{"compound": "largely disordered Ir₃Tl/ZrO₂ interface, with 7 O/nm² at the interface", "method": "r²SCAN with HSE06 band edges", "remark": "a learned potential made the glass; doubtful", "p-type barrier height [eV]": 2.448}
{"compound": "IrGe on InAs(001)", "method": "r2SCAN", "interfacial energy γ [J m⁻²]": 0.87}
{"compound": "P213 PtAl(111) on I41/amd ZrSiO4(100)", "method": "r²SCAN+rVV10 with HSE06 band edges", "remark": "this method failed a lab check: a barrier's change between two metals on one substrate", "n-type barrier height [eV]": 1.92, "p-type barrier height [eV]": 4.57}
{"compound": "Au(001)/ThO₂(111) (fluorite type) interface", "method": "r²SCAN+rVV10", "remark": "this method failed a lab check: a work of adhesion's change between two substrates", "work of separation [J m⁻²]": 0.85, "metal–substrate work of adhesion Wa (not exceeding 2σ_metal) [J m⁻²]": 0.85, "equilibrium contact angle [degrees]": 113}